| compound | space group | case | functional | remark | calculated E_gap [eV] |
|---|---|---|---|---|---|
| Sr3CrN3 | P6_3/m, no. 176 | (0001) face, 10.5 Å slab | DFT (PBEsol) | doubtful | 0.25 |